Computed values

Formula & Space group & System & observed & Functional & Remark & Result \\
\hline
CdI2-type ZrSe2 & - & - & band gap 1.2 eV & B3LYP & - & calculated energy band gap 1.37 eV \\
Mo-Nb-Al compound MoNbAl4 & P2 & pressure: 5 GPa & - & CHGNet 0.3.0 (machine-learned potential) & - & atomic volume 15.2 Å³/atom \\
Hf3P2S3 & P-62m & +1% isotropic strain within the (0001) plane & - & DFT (PBE) & - & density of states N(E) averaged over approximately EF ± 0.2 eV 0.138 states/eV per atom; E(ε) − E(0) 3.464 meV per atom; mean in-plane stress σ∥ (positive = tensile) 3.109 GPa \\
Al2NAs & Pmn2_1 & +2% axial strain in the [100] direction & - & PET-MAD-S 1.6 (machine-learned potential) & - & atomic volume 15.6 Å³/atom \\
Pt3S3Te2Se & - & two-dimensional (2D) nanosheet, +1% in-plane biaxial strain & - & DFT-LDA & doubtful & ionization potential 5.24 eV \\
GeTiO3 & Amm2 & - & - & DFT (PBEsol) & - & hole effective mass (harmonic mean over directions) 0.659 m0 \\
Hf-Nb-Cr-Mo compound HfNbCr2Mo4 & P4/mmm & - & - & SevenNet-0 (machine-learned potential) & - & C11 189.6 GPa; C12 167.7 GPa; C13 151.1 GPa; C33 210.5 GPa; C44 -10.25 GPa \\
SnGeSi2O8 & P1 & uniaxial ε_[001] = +1.6%, ε⊥ = 0 & - & HSE06@PBE & - & calculated energy band gap 4.73 eV \\
Li2CoV3O10 & Pm & - & - & PBE+U & - & atomic volume 12.8 Å³/atom \\
Ga2Al2SnO8 & C2/m & - & - & mBJ & - & effective mass of electrons 0.43 m0 \\
rubidium manganese fluoride Rb2MnF4 & I4/mmm & - & - & DFT-LDA & - & atomic volume 16.4 Å³/atom \\
magnesium cadmium zinc selenide MgCd2ZnSe4 & Pmmm & pressure: 3 GPa & - & LDA (VWN) & doubtful & density of states N(E) averaged over approximately EF ± 0.2 eV 0.146 states/eV per atom \\